DFT results

Calculations on a Wulff-shaped particle of brookite (Pbca) TiO2 (with water at a chemical potential of -1.5 eV from a free molecule's energy at 0 K, from bulk and surface energies alone) with PBEsol on r2SCAN+rVV10 geometries (remark: the same calculation in r2SCAN+rVV10 missed its lab check; probably wrong, as the bulk phases come out in the wrong order) yield an equivalent sphere diameter above which it is more stable than the rutile (P42/mnm) phase (at that phase's density) of 3.0 nm.